Calculated properties

orthorhombic As2 Ba1 Ge2 Rh4 Sr1 (space group No. 38) was studied in PET-OMAD-S (machine-learned potential), where its polycrystalline shear modulus in the Voigt-Reuss-Hill approximation equals 34.86 GPa, its E_Hill equals 88.48 GPa, its frequency of the highest optical mode at Γ in the computed cell equals 250.8 cm-1, its mixing energy relative to BaRh₂GeAs and SrRh₂GeAs in the I4mm structure equals 15.57 meV/atom, its isotropic Poisson ratio (VRH) equals 0.269 and its speed of sound (longitudinal, polycrystalline) equals 3.761 km s⁻¹. CaCdAsH (space group P63mc) was studied in SevenNet-0 (machine-learned potential), where its polycrystalline shear modulus in the Voigt-Reuss-Hill approximation equals 20.63 GPa, its E_Hill equals 53.24 GPa, its c11 equals 73.91 GPa, its c12 equals 32.43 GPa, its c13 equals 27.45 GPa and its c33 equals 60.64 GPa. Within MACE-MPA-0 (machine-learned potential), NaMgSb (space group F-43m) is found to have a polycrystalline shear modulus in the Voigt-Reuss-Hill approximation of 16.42 GPa, an E_Hill of 43.42 GPa, a c11 of 63.34 GPa, a c12 of 29.51 GPa, a c44 of 16.09 GPa and an isotropic Poisson ratio (VRH) of 0.323. Within PET-OMAD-S (machine-learned potential), orthorhombic Mg2 Sn1 Te3 (space group No. 71) is found to have a polycrystalline shear modulus in the Voigt-Reuss-Hill approximation of 27.26 GPa, an E_Hill of 67.97 GPa, an isotropic Poisson ratio (VRH) of 0.247, a speed of sound (longitudinal, polycrystalline) of 3.825 km s⁻¹, an aggregate shear-wave velocity V_S of 2.218 km s⁻¹ and a Debye temperature from elastic wave velocities of 242.8 K.